Calculated properties

ordered Mg₀.₅Zn₀.₅Hf₀.₅Ti₀.₅N₂ (P2/m, no. 10), under biaxial strain of -1.2% in the (001) plane | DFT-r2SCAN | calculated direct gap E_g,dir: 1.153 eV
SnNi₃N (Pm3̄m, no. 221), under biaxial strain of +1.5% in the (111) plane | DFT-r2SCAN | mean atomic volume: 11.7 Å3/atom
tetragonal BaO2 (I4/mmm), +0.75% uniaxial strain along [110] | r²SCAN+D4 | strain energy E_s: 0.283 meV per atom | σ (uniaxial, tension positive): 1.003 GPa
PdNO2Br6 (Cmmm), at 1.5 GPa | r²SCAN+D3(BJ) | lattice constant a: 7.864 Å | cell length b: 8.884 Å | cell length c: 6.806 Å | crystal density: 4.413 g/cc | average nearest-neighbour interatomic distance: 2.058 Å | Br-site bond distance averaged over the first neighbor shell: 2.458 Å
TiWSi (P4/nmm) | DFT-PBEsol | formation energy from the elements: -0.45 eV per atom
PdSrF₆ (Fm3̄m, no. 225), under biaxial strain of +1% in the (001) plane | DFT-PBEsol | strain energy E_s: 1.620 meV per atom | average in-plane stress (tensile positive): 1.274 GPa
HgPb₃Te₄ (Cmmm, no. 65) | DFT-PBEsol | polycrystalline shear modulus in the Voigt-Reuss-Hill approximation: 15.69 GPa | Young's modulus E in the Hill approximation: 42.30 GPa | isotropic Poisson ratio (VRH): 0.348 | speed of sound (longitudinal, polycrystalline): 2.782 km s⁻¹ | aggregate shear-wave velocity V_S: 1.343 km s⁻¹ | Debye temperature from elastic wave velocities: 141.8 K
GaTaO4 (Cmmm), +1% uniaxial strain along [100] | DFT-PBEsol | lowest q = 0 optical phonon frequency ν_opt (minus sign if imaginary): 105.8 cm^-1 | direction-averaged lattice contribution to the thermal conductivity at 300 K: 16.09 W/mK | κ_l,avg (300 K, no isotope scattering): 16.14 W/mK
In₆Sr₄O₁₂Te (I4̄3m, no. 217) | DFT-HSE06 | formation energy from the elements: -1.87 eV per atom
HgCdSTe (P3m1) | SevenNet-l3i5 (machine-learned potential) | mean atomic volume: 31.5 Å3/atom
Zr₂HfS₂Se₄ (P3m1, no. 156), under biaxial strain of -0.75% in the (0001) plane | r²SCAN+D3(BJ) | lowest q = 0 optical phonon frequency ν_opt (minus sign if imaginary): 20.13 cm^-1
ordered TiSSe₀.₅Te₀.₅ (P3m1, no. 156) | TM (remark: doubtful: it includes the strain energy of another functional's geometry) | formation energy from the elements: -1.20 eV per atom
Pt₃Zr₃Ge₂C (I4̄m2, no. 119) | DFT-PBEsol | hole effective mass (harmonic mean over directions): 0.298 m₀ | polycrystalline shear modulus in the Voigt-Reuss-Hill approximation: 35.43 GPa | Young's modulus E in the Hill approximation: 99.05 GPa | elastic tensor component C11: 230.3 GPa | elastic tensor component C12: 105.5 GPa
SnMoHf (I4mm, no. 107) | PBEsol+DMFT | largest local d moment surviving at long times in the paramagnet: 0.067 Bohr magnetons | max. instantaneous d moment: 1.751 Bohr magnetons | mass enhancement m*/m: 1.073
ScGaAlN3 (P-3m1) | r²SCAN+SOC | calculated direct gap E_g,dir: 1.665 eV
Ti2NbGeSi5 (C2) | r²SCAN+SOC | mean atomic volume: 14.5 Å3/atom